interstitial H in amorphous In-Ga-Zn oxide (In:Ga:Zn = 1:2:1), Fermi level at the conduction band minimum, against ½H2 by HSE06 (remark: a learned potential made the glass; the activation energy is too high, to judge by measurements) => standard deviation over samples of the lowest formation energy plus long-range migration barrier (charge +1) 0.15 eV
H_i defect in amorphous In-Sn-Zn oxide, cation ratio In:Sn:Zn = 1:1:1, E_F − E_CBM = 0, Δμ = 0 with respect to ½H2 by HISS (remark: a learned potential made the glass; the activation energy is too high, to judge by measurements on In-Ga-Zn oxides) => standard deviation over samples of the lowest formation energy plus long-range migration barrier (charge +1) 0.09 eV
H_i defect in amorphous In-Hf-Zn oxide, cation ratio In:Hf:Zn = 3:1:2, E_F − E_CBM = 0, Δμ = 0 with respect to ½H2 by HSE06 (relaxed in HSE06) (remark: a learned potential made the glass; the activation energy is too high, to judge by measurements on In-Ga-Zn oxides) => standard deviation over samples of the lowest formation energy plus long-range migration barrier (charge +1) 0.08 eV
H interstitial in an amorphous In-Ge mixed oxide (In:Ge = 5:1 by moles of metal), E_F − E_CBM = 0, Δμ = 0 with respect to ½H2 by HSE06 (remark: a learned potential made the glass; the activation energy is too high, to judge by measurements on In-Ga-Zn oxides) => standard deviation over samples of the lowest formation energy plus long-range migration barrier (charge +1) 0.15 eV